At the r²SCAN+D3(BJ) level, KSnFI2 in P21/m (+1.5% biaxial strain in the (001) plane) shows a calculated band-gap energy of 2.87 eV. At the SevenNet-l3i5 (machine-learned potential) level, BeHg6Se5Te2 in R3m shows a C44 of 10.93 GPa, a ν_VRH of 0.363, a longitudinal wave velocity of the polycrystalline aggregate of 2.852 km/s, a v_t (polycrystal) of 1.321 km/s and a Debye temperature Θ_D from the average sound velocity of 141.7 K. According to r2SCAN meta-GGA, MgSn4Se5 in R-3m (-1% biaxial strain in the (0001) plane) has a volume of 25.8 Å3/atom. At the r2SCAN meta-GGA level, orthorhombic Hf2TiN in Cmmm shows a crystallographic density D_x of 10.61 g cm⁻³, a ⟨d_NN⟩ of 2.178 Å, an a-axis lattice constant of 4.572 Å, a unit-cell parameter b of 9.165 Å, a unit-cell parameter c of 3.128 Å and a mean Ti-site bond distance (CN = 2) of 2.286 Å. At the HSE06 hybrid DFT level, rhombohedral Hf2Ta3Pt in R-3m shows a volume of 19.2 Å3/atom. According to r2SCAN meta-GGA, tetragonal Sc2HfAg in P4/mmm (remark: doubtful) has an electronic density of states near the Fermi level (within about 0.2 eV) of 1.059 states/eV per atom and an average Fermi velocity of 2.748 10⁵ m/s. According to DFT (PBEsol), Sr3ZnN2O in P4/mmm has a min. optical phonon freq. at Γ (imag. as negative) of 86.26 cm⁻¹. According to r2SCAN meta-GGA, tetragonal In2GaNSb2 in P-4m2 has a crystallographic density D_x of 6.049 g cm⁻³, a ⟨d_NN⟩ of 2.464 Å, an a-axis lattice constant of 4.151 Å, a unit-cell parameter c of 17.74 Å and a mean N-site bond distance (CN = 4) of 2.301 Å. According to HSE12, trigonal MnNi3Ga2 in P-3m1 has a net magnetization of 1.17 μ_B/atom. According to DFT (PBEsol), Au2Al2Se3S in P1 has an electron effective mass m* of 0.19 m0. According to DFT-LDA, trigonal BaCdO2 in P3_121 (remark: doubtful) has a reciprocal of the direction-averaged inverse hole effective mass of 4.080 m0. According to HISS+SOC, trigonal B6P2AsSb3 in P3m1 has a calculated band-gap energy of 0.95 eV. At the AM05 level, Sc3RhNi2 in P4/mmm shows a calculated band-gap energy of 0.00 eV. At the MACE-MPA-0 (machine-learned potential) level, tetragonal PdPt3Ni4Ge2Si2 in I4mm shows a K_0 of 178 GPa. At the DFT (PBEsol) level, hexagonal SrMn2H6 in P6/mmm shows a volume of 9.5 Å3/atom. At the HSE06+BSE level, cubic Mg6SnO8 in Fm-3m shows a refractive index at 589 nm including excitonic effects of 1.816.